Simulation summary

When IrBO3 in R-3c is calculated with the study of doping limits (r²SCAN, against HSE06's band edges), the p-type doping limit relative to the valence band maximum is -2.45 eV and the n-type Fermi-level limit below E_C is 1.13 eV.
We ran the study of doping limits (r²SCAN+rVV10, against HSE06's band edges) on hexagonal barium cerium nitride (BaCeN2) in P63/mmc, No. 194 and found that its p-type doping limit relative to the valence band maximum is 0.95 eV, its n-type Fermi-level limit below E_C is -0.72 eV and its larger of the n-type and p-type doping limits is 0.95 eV.
When orthorhombic barium scandium selenide (BaSc2Se4) in Pnma, No. 62 is calculated with the study of doping limits (r²SCAN+rVV10, against HSE06's band edges), the p-type doping limit relative to the valence band maximum is -0.64 eV and the n-type Fermi-level limit below E_C is -0.69 eV.
We ran the study of doping limits (r²SCAN+rVV10, against HSE06's band edges) on La3O4I in P4/mmm and found that its p-type doping limit relative to the valence band maximum is 1.02 eV and its n-type Fermi-level limit below E_C is -0.91 eV.